{"formula": "LiGeNO", "sg": "Pmmn", "xc": "r2SCAN", "me* [m_0]": 0.33}
{"formula": "K2RbTeF", "sg": "P4/mmm", "xc": "PBEsol", "me* [m_0]": 0.26}
{"formula": "OsHBr6", "sg": "C2/m", "xc": "r2SCAN+D3(BJ)", "me* [m_0]": 2.19}
{"formula": "ordered MgS0.6Se0.2Te0.2", "sg": "R3m", "xc": "r2SCAN+D3(BJ)-ATM", "me* [m_0]": 0.26}